Simulation summary

1. In (Cmcm): r²SCAN+rVV10 theoretical density 7.21 g/cm³, E$_{compound}$ − E$_{competing}$ phases 16 meV per atom, energy of cohesion 2.64 eV/atom, DOS at E$_{F}$ 0.41 per eV per atom; vs measured: In (I4/mmm): cohesive energy 244 kJ/mol (enthalpy of atomization); In (distorted fcc, I4/mmm): density 7.3 g/cm³
2. AgZn$_{2}$AlO$_{4}$ (I$\bar{4}$2m): r2SCAN bulk modulus 140 GPa
3. Ba$_{4}$HfTiSe$_{4}$S$_{4}$ (Cmmm): r2SCAN theoretical density 5.19 g/cm³, E$_{compound}$ − E$_{competing}$ phases 0 meV per atom, energy of cohesion 5.07 eV/atom
4. Mg$_{2}$Zn(CN$_{2}$)$_{3}$ (R$\bar{3}$c): r2SCAN magnetization M 0.00 Bohr magnetons per atom